DFT results

With r2SCAN+rVV10, we obtain for trigonal MoSe$_2$Te$_2$W (P3m1) (remark: doubtful: it includes the strain energy of another functional's geometry) a formation energy of -0.40 eV atom⁻¹.